Task: estimate the PET-OMAD-S (machine-learned potential) result for LaPdGaSi (space group R3m, #160) (remark: without LO-TO splitting).
Answer: highest zone-center phonon 293 cm⁻¹